{"compound": "Ca2MgNSb", "space_group": "P4/mmm", "method": "DFT (PBEsol)", "bulk elastic modulus [GPa]": 67}
{"compound": "CoW", "space_group": "No. 221", "method": "SCAN", "remark": "not the ground state", "magnetization M [μB/atom]": 1.10}
{"compound": "GdYIr3Ga", "space_group": "No. 160", "system": "P = 4 GPa", "method": "DFT (PBEsol)", "magnetization M [μB/atom]": 1.17}
{"compound": "SnSi5", "space_group": "No. 36", "method": "DFT-LDA", "bulk elastic modulus [GPa]": 73}
{"compound": "ZrSiO4", "space_group": "No. 141", "method": "HSE06+BSE", "lowest direct exciton binding energy [eV]": 0.893, "lowest optically allowed excitonic transition energy [eV]": 5.802, "n_BSE(589 nm)": 2.017, "measured": "refractive index 1.923 (zircon, at 589 nm, approximate)"}
{"compound": "Cu3Te2", "space_group": "P-3m1", "method": "DFT (r2SCAN)", "mean atomic volume [Å3/atom]": 19.5}
{"compound": "BaAg2SeTe", "space_group": "No. 156", "method": "r2SCAN+D3(BJ)", "computed minimum direct band gap [eV]": 0.879}
{"compound": "LuAlO3", "space_group": "P21/m", "method": "DFT (r2SCAN)", "mean atomic volume [Å3/atom]": 13.0}
{"compound": "W2NiAl3", "space_group": "No. 166", "system": "under uniaxial strain of -3% in the [0001] direction", "method": "hybrid DFT (HSE06)", "lowest optical phonon frequency at Γ (imaginary shown as negative) [cm^-1]": 116.9}
{"compound": "ScRhCuMg", "space_group": "No. 216", "method": "DFT (PBEsol)", "lowest optical phonon frequency at Γ (imaginary shown as negative) [cm^-1]": 116.3, "mean free path of electrons at room temperature [nm]": 5.876}
{"compound": "Sr3NF3", "space_group": "Pm-3m", "method": "DFT (PBEsol)", "computed band-gap energy [eV]": 1.14}
{"compound": "BeMgZn2S4", "space_group": "No. 111", "method": "DFT (r2SCAN)", "static dielectric constant κ": 7.9}
{"compound": "PbSi2CGe2", "space_group": "No. 44", "method": "PET-MAD-S 1.6 (machine-learned potential)", "heat of formation [eV/atom]": 0.42}
{"compound": "TaPt2SSe5", "space_group": "No. 156", "system": "-0.8% biaxial strain parallel to (0001)", "method": "r2SCAN+D3(BJ)", "remark": "without LO-TO splitting", "highest-frequency Γ mode without LO–TO splitting [cm^-1]": 330}
{"compound": "CaP3", "space_group": "No. 12", "method": "DFT (PBEsol)", "remark": "without LO-TO splitting", "highest-frequency Γ mode without LO–TO splitting [cm^-1]": 453}
{"compound": "Rb2SeCl4IBr", "space_group": "I4mm", "system": "+1.2% biaxial strain in the (110) plane", "method": "SCAN+rVV10", "strain-induced change in total energy [meV/atom]": 0.454, "mean biaxial stress (tension positive) [GPa]": 0.260}
{"compound": "ZrTi5N6", "space_group": "No. 164", "method": "DFT (PBEsol)", "mean atomic volume [Å3/atom]": 9.7}
{"compound": "BAl3N2P2", "space_group": "P3m1", "method": "DFT (PBEsol)", "near-Fermi-level density of states (DOS, window half-width ≈ 0.2 eV) [states/eV per atom]": 0.131}
{"compound": "Mg6Se5O", "space_group": "No. 157", "method": "BLYP", "mean atomic volume [Å3/atom]": 24.7}
{"compound": "ordered Sc0.4In0.6N", "space_group": "No. 44", "method": "DFT (r2SCAN)", "electron band mass [m_e]": 0.27}
{"compound": "RbLiGeF6", "space_group": "No. 149", "method": "DFT-LDA", "remark": "doubtful: it includes the strain energy of another functional's geometry", "heat of formation [eV/atom]": -2.95}
{"compound": "Co2PdPt5", "space_group": "No. 139", "system": "ε = +2.4% along [001], all other strain components zero", "method": "MS0", "magnetization M [μB/atom]": 0.80}
{"compound": "MgSc2Se2Te2", "space_group": "No. 1", "method": "DFT (r2SCAN)", "lowest optical phonon frequency at Γ (imaginary shown as negative) [cm^-1]": 53.20, "one-third of the trace of the high-frequency dielectric tensor": 5.479, "zero-frequency electronic refractive index (directional average)": 2.341}
{"compound": "TiNbMo4", "space_group": "No. 164", "method": "PET-OMat-S (machine-learned potential)", "heat of formation [eV/atom]": -0.09}